We ran r2SCAN on YIrGa [Pnma] and found that its energy of formation is -0.94 eV/atom.

We ran r2SCAN on hexagonal NaSrN [P6̄2m, #189] and found that its shear modulus is 30 GPa and its Young's modulus is 76 GPa.

We ran r2SCAN on rhombohedral Zr₂V₃Co [R3̄m, #166] and found that its volume is 15.8 Å³/atom.

We ran r2SCAN+rVV10 on Cs2CuHg2O4 [P2/m] and found that its volume is 21.1 Å³/atom.